Calculated properties

Cs2Li2As (#139) was studied in rev-vdW-DF2, where its crystallographic density D_x equals 2.50 g cm⁻³, its formation energy with respect to competing phases equals 127 meV/atom and its DOS at E_F equals 0.42 per eV per atom. ScNiCu2 (#166) was studied in DFT-r2SCAN, where its crystallographic density D_x equals 7.00 g cm⁻³, its formation energy with respect to competing phases equals 60 meV/atom, its atomisation energy per atom equals 4.37 eV atom⁻¹ and its DOS at E_F equals 0.62 per eV per atom. HfZr2C3 (#164) was studied in DFT-r2SCAN, where its crystallographic density D_x equals 8.53 g cm⁻³, its formation energy with respect to competing phases equals 3 meV/atom, its atomisation energy per atom equals 7.79 eV atom⁻¹ and its DOS at E_F equals 0.13 per eV per atom. In the lab, HfS2 (P-3m1) shows a density of 6 g/cm³ (hexagonal). Within r2SCAN+D4, 1T-HfS2 (P-3m1) is found to have a crystallographic density D_x of 5.89 g cm⁻³ and a formation energy with respect to competing phases of -90 meV/atom.